Computed values

- leiteite ZnAs2O4: r²SCAN+rVV10 and r²SCAN band center of the strongest IR absorption 592 cm⁻¹, intensity of the strongest infrared line 1168 km/mol, ΣI_IR 4435 km/mol, maximum polar LO phonon wavenumber 803 cm⁻¹
- chalcopyrite ZnGeP2: r²SCAN with spin–orbit coupling Seebeck coefficient S (undoped, DOS scattering, 900 K) 183 μV K⁻¹
- Ba4B2ON4 in Cmce, electrons: HSE06 with spin–orbit coupling Seebeck coefficient α for a doping density of 1e+18/cm³ at room temperature -638 μV K⁻¹, Seebeck coefficient α for a doping density of 1e+19/cm³ at room temperature -440 μV K⁻¹, Seebeck coefficient α for a doping density of 1e+20/cm³ at room temperature -244 μV K⁻¹, Seebeck coefficient α for a doping density of 1e+21/cm³ at room temperature -66 μV K⁻¹
- Sr2SiSe4 in Ama2, No. 40: r²SCAN+rVV10 and r²SCAN average longitudinal optical (LO) phonon energy 21 meV
- Cd2OS in Cmc21, No. 36, hole transport: r²SCAN with spin–orbit coupling (remark: The undoped crystal's own electrons and holes change the coefficient by 10 μV/K or more up to 10¹⁸ per cm³ at 600 K and up to 10¹⁹ at 900 K, and the second set's often at heavier doping and lower temperature too. Those values, of which some even have their sign reversed, hang on the gap, and on giving electrons and holes the same relaxation time. r2SCAN usually makes a gap too narrow. HSE06 gives these bands a gap of 1.06 eV) Seebeck coefficient α for a doping density of 1e+18/cm³ at 900 K -102 μV K⁻¹, Seebeck coefficient α for a doping density of 1e+19/cm³ at 900 K 289 μV K⁻¹, Seebeck coefficient α for a doping density of 1e+20/cm³ at 900 K 341 μV K⁻¹, Seebeck coefficient α for a doping density of 1e+21/cm³ at 900 K 150 μV K⁻¹
- ZnAl2Se3S in P1: r²SCAN (remark: signs depend on the cell's orientation) d11 0.0 pC/N, d12 0.0 pC/N, d13 0.0 pC/N, d14 -2.3 pC/N, d15 -0.4 pC/N, d16 0.0 pC/N
- Sr2Zn3(PO4)2(TeO3)2 in P21/c, No. 14, hole transport: HSE06 with spin–orbit coupling (remark: The holes are so heavy that they may hop rather than move in bands, which the calculation assumes) Seebeck coefficient α for a doping density of 1e+18/cm³ at 600 K 770 μV K⁻¹, Seebeck coefficient α for a doping density of 1e+19/cm³ at 600 K 572 μV K⁻¹, Seebeck coefficient α for a doping density of 1e+20/cm³ at 600 K 372 μV K⁻¹, Seebeck coefficient α for a doping density of 1e+21/cm³ at 600 K 165 μV K⁻¹
- pyrochlore Yb2Ru2O7, at 300 kelvin: r²SCAN 100 × F_cubic/F_harmonic at classical thermal displacements 15, four-phonon scattering as a percentage of all scattering of heat-carrying phonons 5, wave-like tunneling share of κL in percent 9